crystal  case  theory  remark  result
underdense amorphous InGaZnO4 of density 5.53 g/cm³  In atom (bonded to 5 O; 3.98 Å from the defect) at an O vacancy holding one H (charge -1; as H on metal; the missing O was bonded to 1 In, 1 Ga and 2 Zn; nearest metals Zn at 1.9 Å, Ga at 1.9 Å, In at 2.3 Å, Zn at 2.4 Å and Ga at 3.5 Å)  r²SCAN  such values missed their lab check, which had only other elements; a learned potential made the glass; it may ionize in a larger cell; metals trap two of the electrons, and in HSE06 such forms are almost never as stable as charge +1  ¹¹⁵In nuclear quadrupole coupling constant (C_Q) 137 MHz; quadrupolar asymmetry 0.62
amorphous indium-gallium oxide (1:1 In:Ga)  In atom (bonded to 6 O at 2.08 to 2.23 Å), pristine structure from quench run 1  r2SCAN with semicore states  such values missed their lab check, which had only other elements; a learned potential made the glass  ¹¹⁵In nuclear quadrupole coupling constant (C_Q) -123 MHz